DFT results

Calculations on ordered MgSn$_{0.5}$Si$_{0.5}$N$_{2}$ (I$\bar{4}$) (uniaxial [100] strain of +0.75%) with PET-OMat-S+D3(BJ) (machine-learned potential) yield a lowest optical phonon at the zone centre (negative if imaginary) of 223.0 cm⁻¹.
Calculations on SnAl$_{2}$Ga$_{2}$O$_{8}$ (C2/m) (+2% biaxial strain in (100), no Poisson relaxation) with PBEsol (remark: doubtful) yield a hole mass (harmonic mean over directions) of 3.141 m_e.
With PBEsol, we obtain for W7Mo (C2/m) (-1.2% biaxial strain in the (001) plane) a volume of 15.4 Å³/atom.
With AM05, we obtain for ordered Hf$_{0.25}$Zr$_{0.75}$O$_{2}$ (P$\bar{4}$m2) a theoretical smallest direct gap of 4.043 eV.
With PBEsol, we obtain for ordered W$_{0.5}$Mo$_{0.5}$GeSi (Cm) a volume of 14.1 Å³/atom.
Calculations on ScInN2 (R-3m) (+1.5% uniaxial strain along [1-100]) with PBE yield a volume of 12.4 Å³/atom.
With AM05, we obtain for molybdenum phosphide (P$\bar{6}$m2) ((0001)-plane biaxial strain: +2.4%) a density of states within about 0.2 eV of the Fermi level of 0.454 states/eV per atom and a mean Fermi velocity of 5.556 10⁵ m/s.
Calculations on GdNaK$_{2}$Cl$_{6}$ (Fm$\bar{3}$m) with PBE+U yield a lattice constant a of 10.79 Å.
With PBEsol, we obtain for ordered HfSn$_{0.5}$Ge$_{0.5}$O$_{4}$ (Cmmm) an electron effective mass of 0.34 m_e.
Calculations on NbTa$_{2}$Si$_{6}$ (C222) ((100)-plane biaxial strain: +1.6%) with optB86b-vdW yield a density of states within about 0.2 eV of the Fermi level of 0.395 states/eV per atom.
With PET-OMat-S (machine-learned potential), we obtain for W$_{2}$Nb$_{2}$CN (P4mm) a bulk modulus of 282 GPa.
With PET-OMat-S (machine-learned potential), we obtain for Sn$_{2}$Cu$_{3}$Ni$_{3}$ (Pm) ((001)-plane biaxial strain: +1.5%) a volume of 13.8 Å³/atom.